Computed values

CsTl2BrF2 in P21/m by r²SCAN+SOC -> r2SCAN gap with the coupling 3.48 eV